Relaxed structures from a DFT study of S on Zn's site at the S core of the 30° Shockley partial in ZnS (F-43m)

They can include metastable forms and reference structures, such as a clean host or a free molecule. Learned potentials proposed many of the starting structures, and made any amorphous part.

The host after the guest has left (288 S and 288 Zn atoms), relaxed in r2SCAN:
576
Lattice="20.4859 -18.6917 0.9476 19.2474 18.6917 -1.1336 0 0 15.2456" pbc="T T T"
Zn 12.67 9.661 -0.479
Zn 25.9 9.767 -0.504
S 12.697 12.024 -0.466
S 25.904 12.078 -0.458
S 21.543 5.829 -0.366
Zn 17.084 6.548 -0.378
Zn 23.721 6.635 -0.416
S 17.094 8.898 -0.404
S 23.712 8.956 -0.429
Zn 19.293 9.691 -0.39
S 19.32 12.031 -0.366
Zn 14.917 12.782 -0.387
Zn 21.523 12.834 -0.386
Zn 21.592 3.5 -0.286
S 21.566 15.167 -0.319
Zn 17.19 15.922 -0.288
S 24.032 -0.399 -0.074
Zn 19.62 0.377 -0.081
Zn 26.156 0.445 -0.102
S 17.477 -0.421 -0.035
S 22.016 -3.504 0.106
Zn 17.572 -2.739 0.138
Zn 24.202 -2.736 0.118
S 28.757 -3.439 0.219
Zn 15.459 -5.867 0.314
Zn 28.74 -5.826 0.299
S 15.424 -3.569 0.268
S 11.078 -9.712 0.507
S 13.27 -6.658 0.471
Zn 30.997 -2.782 0.545
Zn 11.064 -2.72 0.549
Zn 8.866 -5.834 0.595
S 35.452 -3.559 0.635
S 8.861 -3.532 0.674
Zn 4.528 -2.712 0.772
S 31.186 -0.403 0.822
S 37.782 -0.426 0.774
Zn 9.041 0.381 0.801
Zn 35.614 0.372 0.819
S 11.104 -0.488 0.893
S 4.605 -0.377 0.884
Zn 2.437 0.404 0.932
S 35.745 2.7 1.003
S 9.265 2.724 1.121
Zn 4.814 3.525 1.078
Zn 31.469 3.602 1.13
S 31.443 5.895 1.207
Zn 7.103 6.623 1.201
Zn 29.26 0.63 1.323
Zn 11.543 3.36 1.331
S 11.543 5.756 1.348
S 29.253 2.874 1.358
Zn 27.015 6.693 1.371
S 13.774 8.886 1.436
S 27.012 8.996 1.391
S 18.227 5.805 1.536
S 24.848 5.861 1.486
Zn 13.755 6.519 1.46
Zn 20.415 6.595 1.538
S 20.41 8.93 1.515
Zn 15.981 9.662 1.498
Zn 22.603 9.733 1.482
S 16.014 12.013 1.52
S 22.619 12.06 1.513
Zn 18.224 12.802 1.543
Zn 24.82 12.871 1.458
S 16.095 2.676 1.559
S 22.73 2.72 1.63
Zn 18.274 3.463 1.61
Zn 24.877 3.546 1.559
S 18.274 15.143 1.612
Zn 20.488 15.95 1.596
S 14.2 -0.459 1.833
S 20.753 -0.405 1.838
S 27.329 -0.38 1.833
Zn 16.321 0.339 1.849
Zn 22.905 0.397 1.817
S 23.074 -15.95 2.028
S 18.708 -3.522 2.047
S 25.363 -3.481 2.042
Zn 20.88 -2.734 2.003
Zn 18.707 -15.186 2.074
S 25.364 -12.822 2.101
Zn 20.967 -12.058 2.109
S 20.988 -9.724 2.139
Zn 23.19 -8.941 2.125
S 23.19 -6.599 2.1
Zn 18.753 -5.844 2.126
Zn 25.389 -5.834 2.124
Zn 27.57 -2.748 2.087
S 18.762 -12.857 2.151
Zn 14.409 -12.043 2.247
S 27.615 -9.711 2.167
Zn 16.592 -8.959 2.21
S 16.573 -6.648 2.214
S 29.853 -6.606 2.219
Zn 14.294 -2.736 2.159
S 14.391 -9.738 2.311
Zn 29.837 -8.98 2.251
Zn 9.971 -8.928 2.427
Zn 12.171 -5.86 2.392
Zn 32.082 -5.894 2.382
S 12.14 -3.575 2.45
S 9.96 -6.627 2.487
S 32.12 -3.527 2.452
Zn 34.362 -2.784 2.544
Zn 7.819 -2.694 2.593
S 5.602 -3.5 2.665
S 7.875 -0.37 2.71
S 34.49 -0.434 2.713
Zn 38.892 0.38 2.688
S 1.334 -0.401 2.831
Zn 5.726 0.416 2.795
Zn 32.361 0.423 2.751
Zn 34.697 3.517 2.919
S 32.482 2.732 3.018
S 5.91 2.756 2.981
Zn 8.161 3.497 3.018
S 8.2 5.852 3.11
Zn 30.347 6.684 3.128
Zn 10.44 6.552 3.237
S 10.452 8.926 3.222
S 12.707 2.645 3.28
Zn 28.115 3.645 3.276
S 28.139 5.931 3.266
Zn 12.67 9.666 3.333
Zn 25.903 9.771 3.307
S 12.697 12.029 3.346
Zn 14.917 3.404 3.434
S 14.89 5.769 3.381
S 21.547 5.831 3.446
Zn 17.088 6.553 3.433
Zn 23.725 6.638 3.395
S 17.096 8.902 3.408
S 23.715 8.959 3.383
Zn 19.296 9.694 3.421
S 19.322 12.033 3.446
S 25.907 12.082 3.353
Zn 14.918 12.785 3.425
Zn 21.526 12.837 3.426
Zn 12.847 0.275 3.534
S 19.431 2.707 3.533
S 26.005 2.751 3.471
Zn 21.599 3.503 3.526
S 21.57 15.17 3.493
Zn 17.191 15.923 3.523
S 24.034 -0.398 3.741
Zn 19.625 0.379 3.726
Zn 26.158 0.447 3.711
S 17.477 -0.417 3.764
Zn 21.989 -15.172 3.938
S 22.019 -3.503 3.92
Zn 17.574 -2.739 3.944
Zn 24.205 -2.735 3.931
S 19.778 -15.977 3.973
S 22.057 -12.835 4.01
Zn 24.27 -12.05 4.007
S 24.3 -9.704 4.032
Zn 19.884 -8.949 4.049
S 19.873 -6.62 4.032
S 26.526 -6.578 4.038
Zn 22.063 -5.839 4.002
S 28.757 -3.437 4.029
S 15.477 -12.857 4.14
Zn 17.683 -12.067 4.066
S 17.689 -9.745 4.108
Zn 26.511 -8.936 4.065
Zn 15.457 -5.854 4.12
Zn 28.74 -5.824 4.107
S 15.416 -3.55 4.06
Zn 13.29 -8.948 4.229
S 11.079 -9.707 4.32
S 13.27 -6.647 4.287
Zn 8.868 -5.829 4.404
S 35.452 -3.557 4.447
Zn 30.998 -2.781 4.355
Zn 11.063 -2.711 4.355
S 8.863 -3.525 4.482
Zn 4.533 -2.709 4.583
S 31.186 -0.402 4.633
S 37.782 -0.425 4.586
Zn 9.037 0.39 4.603
Zn 35.614 0.372 4.63
S 11.097 -0.484 4.741
S 4.613 -0.374 4.694
Zn 2.442 0.404 4.743
S 35.746 2.7 4.814
S 9.265 2.731 4.93
Zn 4.813 3.527 4.886
Zn 31.469 3.604 4.941
S 31.444 5.897 5.018
Zn 7.1 6.629 5.008
Zn 29.261 0.631 5.135
Zn 11.541 3.37 5.145
S 29.254 2.876 5.169
S 11.542 5.763 5.159
Zn 27.017 6.697 5.183
S 13.775 8.891 5.247
S 27.014 9.001 5.203
S 18.231 5.809 5.347
S 24.85 5.863 5.299
Zn 13.755 6.526 5.271
Zn 20.419 6.599 5.35
S 20.413 8.932 5.326
Zn 15.983 9.665 5.309
Zn 22.606 9.736 5.294
S 16.015 12.016 5.331
S 22.623 12.064 5.325
Zn 24.823 12.875 5.269
S 16.101 2.682 5.373
S 22.731 2.721 5.444
Zn 18.28 3.469 5.423
Zn 24.879 3.548 5.371
Zn 18.225 12.803 5.354
S 18.275 15.145 5.423
Zn 20.489 15.952 5.407
S 14.218 -0.459 5.59
S 27.331 -0.379 5.646
Zn 22.901 0.398 5.63
S 20.747 -0.403 5.651
Zn 16.338 0.346 5.656
S 23.075 -15.95 5.839
Zn 20.878 -2.732 5.814
Zn 18.707 -15.186 5.886
S 25.363 -12.821 5.911
Zn 20.969 -12.058 5.921
Zn 23.192 -8.941 5.937
S 23.192 -6.599 5.912
Zn 18.753 -5.841 5.937
Zn 25.392 -5.834 5.936
S 18.704 -3.517 5.857
S 25.365 -3.481 5.854
Zn 27.571 -2.748 5.899
S 18.764 -12.858 5.963
S 20.99 -9.724 5.951
S 27.614 -9.707 5.977
Zn 16.592 -8.952 6.02
S 16.571 -6.639 6.021
S 29.852 -6.598 6.029
Zn 14.299 -2.736 5.968
Zn 14.41 -12.041 6.058
S 14.392 -9.735 6.121
Zn 29.834 -8.969 6.059
Zn 9.973 -8.921 6.239
Zn 32.082 -5.891 6.194
Zn 12.171 -5.844 6.208
S 9.963 -6.617 6.299
S 12.138 -3.553 6.269
S 32.12 -3.525 6.264
Zn 34.363 -2.783 6.355
Zn 7.824 -2.689 6.404
S 5.608 -3.495 6.478
S 7.884 -0.362 6.526
S 34.49 -0.433 6.524
Zn 38.892 0.38 6.499
S 1.335 -0.4 6.641
Zn 5.727 0.418 6.609
Zn 32.361 0.423 6.562
Zn 34.698 3.517 6.73
S 32.482 2.732 6.829
S 5.905 2.758 6.79
Zn 8.15 3.507 6.822
S 8.196 5.86 6.918
Zn 30.347 6.686 6.939
Zn 10.43 6.575 7.036
S 10.449 8.941 7.03
S 12.711 2.657 7.089
Zn 28.115 3.646 7.087
S 28.139 5.932 7.077
Zn 12.672 9.669 7.145
Zn 25.906 9.777 7.119
Zn 14.919 3.418 7.244
S 14.892 5.778 7.191
Zn 17.091 6.557 7.245
Zn 23.725 6.64 7.207
S 17.097 8.905 7.219
S 23.717 8.962 7.194
Zn 19.297 9.696 7.233
S 12.698 12.031 7.157
S 25.914 12.09 7.165
Zn 14.919 12.786 7.237
Zn 21.526 12.837 7.237
Zn 12.955 0.295 7.334
S 19.429 2.708 7.348
S 26.005 2.751 7.282
Zn 21.598 3.503 7.34
S 21.547 5.832 7.259
S 19.323 12.034 7.257
S 21.57 15.17 7.304
Zn 17.191 15.924 7.335
Zn 19.615 0.379 7.541
Zn 26.156 0.447 7.523
S 17.462 -0.412 7.583
S 24.032 -0.398 7.552
Zn 21.991 -15.172 7.75
S 22.018 -3.503 7.73
Zn 24.204 -2.735 7.742
S 19.779 -15.977 7.784
S 22.059 -12.835 7.822
Zn 24.271 -12.05 7.82
S 24.302 -9.705 7.844
S 19.872 -6.619 7.842
Zn 22.063 -5.839 7.813
S 28.758 -3.438 7.842
Zn 17.572 -2.735 7.756
Zn 17.683 -12.065 7.877
S 17.689 -9.743 7.917
Zn 19.885 -8.948 7.859
Zn 26.513 -8.937 7.879
S 26.527 -6.579 7.851
Zn 15.459 -5.848 7.931
Zn 28.741 -5.825 7.921
S 15.414 -3.544 7.871
S 15.478 -12.857 7.951
Zn 13.291 -8.946 8.038
S 11.08 -9.704 8.131
S 13.272 -6.644 8.095
Zn 8.875 -5.817 8.217
Zn 30.998 -2.781 8.168
Zn 11.085 -2.712 8.203
S 35.452 -3.556 8.258
S 8.877 -3.506 8.296
Zn 4.532 -2.709 8.394
S 31.186 -0.402 8.445
S 37.782 -0.425 8.396
Zn 8.996 0.421 8.436
Zn 35.614 0.372 8.441
S 4.611 -0.373 8.504
S 11.108 -0.422 8.511
Zn 2.439 0.405 8.554
S 35.746 2.701 8.625
S 9.254 2.751 8.736
Zn 4.814 3.527 8.7
Zn 31.469 3.604 8.752
S 31.444 5.897 8.829
Zn 7.103 6.625 8.826
Zn 29.26 0.631 8.945
Zn 11.524 3.439 8.931
S 29.254 2.875 8.98
S 11.533 5.803 8.957
Zn 27.016 6.697 8.994
S 27.014 9 9.014
S 24.849 5.862 9.11
Zn 13.759 6.527 9.088
S 13.776 8.892 9.059
S 20.41 8.93 9.138
Zn 15.983 9.664 9.122
Zn 22.603 9.734 9.105
S 16.015 12.015 9.143
S 22.621 12.061 9.136
Zn 24.821 12.872 9.082
S 16.092 2.683 9.182
Zn 18.274 3.467 9.238
Zn 24.877 3.547 9.183
S 18.225 5.806 9.16
Zn 20.414 6.596 9.162
Zn 18.225 12.802 9.166
S 18.275 15.144 9.234
Zn 20.488 15.951 9.218
S 22.73 2.72 9.255
S 14.197 -0.454 9.397
Zn 22.897 0.397 9.441
S 20.743 -0.404 9.461
S 27.33 -0.38 9.456
Zn 16.316 0.357 9.485
Zn 20.876 -2.733 9.625
S 23.075 -15.95 9.651
Zn 18.708 -15.185 9.697
S 25.365 -12.821 9.724
Zn 20.969 -12.058 9.733
Zn 23.191 -8.941 9.749
S 23.191 -6.599 9.724
Zn 18.752 -5.84 9.747
Zn 25.391 -5.835 9.748
S 18.703 -3.517 9.667
S 25.364 -3.481 9.665
Zn 27.57 -2.748 9.711
S 18.764 -12.857 9.774
S 20.989 -9.724 9.762
S 27.615 -9.71 9.791
Zn 16.592 -8.952 9.829
S 16.57 -6.64 9.829
S 29.853 -6.602 9.844
Zn 14.3 -2.726 9.789
Zn 14.41 -12.042 9.868
S 14.392 -9.736 9.93
Zn 29.836 -8.975 9.879
Zn 9.972 -8.921 10.049
Zn 12.171 -5.851 10.017
Zn 32.082 -5.891 10.007
S 9.961 -6.617 10.11
S 12.143 -3.558 10.088
S 32.12 -3.526 10.076
Zn 34.363 -2.783 10.167
Zn 7.82 -2.694 10.222
S 5.604 -3.498 10.288
S 7.874 -0.368 10.338
S 34.49 -0.433 10.335
Zn 38.892 0.38 10.311
Zn 5.721 0.418 10.422
Zn 32.361 0.423 10.373
S 1.334 -0.401 10.452
Zn 34.698 3.517 10.541
Zn 12.312 0.271 10.562
S 32.482 2.732 10.64
S 5.906 2.756 10.604
Zn 8.156 3.497 10.653
S 8.199 5.852 10.736
Zn 30.346 6.683 10.75
S 12.637 2.637 10.837
S 10.451 8.927 10.848
Zn 28.114 3.644 10.898
S 28.138 5.929 10.888
Zn 10.438 6.554 10.872
Zn 25.901 9.77 10.93
S 14.873 5.737 11.002
Zn 23.721 6.636 11.019
S 17.089 8.889 11.03
S 23.713 8.957 11.006
Zn 12.67 9.665 10.959
Zn 19.289 9.687 11.044
S 12.697 12.028 10.969
S 25.907 12.081 10.977
Zn 14.917 12.784 11.048
Zn 21.522 12.833 11.048
S 26.005 2.75 11.093
Zn 14.872 3.352 11.053
S 21.544 5.828 11.07
Zn 17.069 6.536 11.058
S 19.319 12.028 11.068
S 21.567 15.167 11.115
Zn 17.19 15.923 11.146
S 19.425 2.704 11.158
Zn 21.593 3.5 11.151
Zn 26.155 0.445 11.333
S 17.454 -0.415 11.394
S 24.031 -0.399 11.362
Zn 19.604 0.374 11.35
S 22.016 -3.503 11.541
S 19.779 -15.977 11.596
Zn 21.991 -15.172 11.562
S 22.058 -12.835 11.633
Zn 24.271 -12.051 11.632
Zn 22.061 -5.839 11.624
Zn 17.564 -2.737 11.566
Zn 24.202 -2.736 11.553
Zn 17.683 -12.065 11.688
S 17.688 -9.743 11.728
S 24.301 -9.705 11.656
Zn 19.884 -8.948 11.67
Zn 26.512 -8.938 11.692
S 19.87 -6.619 11.653
S 26.527 -6.58 11.663
Zn 15.457 -5.849 11.74
Zn 28.74 -5.826 11.734
S 15.41 -3.549 11.685
S 28.757 -3.439 11.654
S 15.477 -12.857 11.762
Zn 13.29 -8.951 11.848
S 11.078 -9.708 11.941
S 13.271 -6.651 11.903
Zn 8.868 -5.827 12.032
Zn 30.998 -2.782 11.979
Zn 11.069 -2.701 12.016
S 35.452 -3.558 12.07
S 8.865 -3.524 12.109
Zn 4.529 -2.712 12.206
S 37.782 -0.426 12.208
S 11.124 -0.457 12.326
S 4.607 -0.377 12.316
S 31.186 -0.403 12.256
Zn 9.031 0.355 12.262
Zn 35.614 0.372 12.253
Zn 2.437 0.404 12.366
S 35.745 2.7 12.437
Zn 4.814 3.525 12.514
S 9.249 2.711 12.558
Zn 31.469 3.602 12.563
S 31.443 5.895 12.64
Zn 7.103 6.623 12.639
Zn 29.26 0.629 12.756
S 29.253 2.874 12.791
Zn 11.529 3.327 12.761
S 11.539 5.737 12.779
Zn 27.014 6.692 12.805
S 27.01 8.994 12.825
S 24.847 5.859 12.921
Zn 13.748 6.509 12.894
S 13.772 8.878 12.869
S 20.407 8.925 12.949
Zn 15.978 9.657 12.932
Zn 22.6 9.73 12.916
S 22.617 12.057 12.947
Zn 24.817 12.867 12.893
S 16.078 2.658 12.989
Zn 18.253 3.454 13.042
Zn 24.876 3.545 12.994
S 18.22 5.797 12.969
Zn 20.408 6.59 12.972
S 16.013 12.009 12.953
Zn 18.222 12.799 12.977
S 18.273 15.141 13.045
Zn 20.487 15.95 13.03
S 22.729 2.718 13.066
Zn 22.896 0.395 13.25
S 14.199 -0.506 13.272
S 20.743 -0.405 13.269
S 27.33 -0.381 13.267
Zn 16.282 0.311 13.306
Zn 20.873 -2.734 13.436
S 23.074 -15.951 13.462
Zn 18.707 -15.185 13.509
S 25.364 -12.822 13.536
Zn 20.968 -12.058 13.544
S 23.19 -6.6 13.534
S 18.7 -3.518 13.477
S 25.364 -3.482 13.476
Zn 27.57 -2.749 13.522
S 18.763 -12.857 13.585
S 20.988 -9.724 13.573
S 27.615 -9.712 13.603
Zn 16.59 -8.953 13.64
Zn 23.19 -8.942 13.56
S 16.568 -6.641 13.641
Zn 18.749 -5.84 13.558
Zn 25.39 -5.835 13.559
Zn 14.309 -2.733 13.628
Zn 14.41 -12.043 13.679
S 14.391 -9.738 13.741
Zn 29.836 -8.977 13.691
S 29.853 -6.604 13.655
Zn 12.167 -5.863 13.828
Zn 32.081 -5.893 13.818
Zn 9.97 -8.93 13.861
S 9.957 -6.629 13.921
S 12.145 -3.582 13.89
S 32.12 -3.527 13.887
Zn 34.362 -2.784 13.978
Zn 7.815 -2.703 14.033
S 5.598 -3.503 14.1
S 34.49 -0.434 14.147
Zn 38.891 0.38 14.122
S 7.863 -0.38 14.156
Zn 5.718 0.416 14.233
Zn 32.361 0.422 14.185
S 1.333 -0.402 14.264
S 5.906 2.754 14.417
Zn 34.697 3.516 14.353
S 32.481 2.732 14.452
Zn 8.158 3.492 14.459
S 8.199 5.848 14.546
Zn 30.346 6.68 14.562
S 12.703 2.632 14.707
Zn 28.114 3.642 14.709
S 28.138 5.928 14.699
Zn 10.443 6.541 14.671
S 10.452 8.918 14.656
S 14.887 5.763 14.814
S 26.005 2.749 14.904
Zn 14.907 3.396 14.863
Zn 12.888 0.25 14.958
S 19.424 2.704 14.964
S 19.778 -15.977 15.407
Zn 21.99 -15.172 15.373
S 22.058 -12.835 15.444
Zn 24.27 -12.051 15.443
Zn 22.06 -5.839 15.435
Zn 17.682 -12.066 15.499
S 17.687 -9.744 15.54
S 24.3 -9.705 15.467
Zn 19.882 -8.949 15.481
Zn 26.511 -8.938 15.502
S 19.87 -6.62 15.463
S 26.526 -6.579 15.474
S 15.476 -12.857 15.574
Zn 13.289 -8.956 15.661
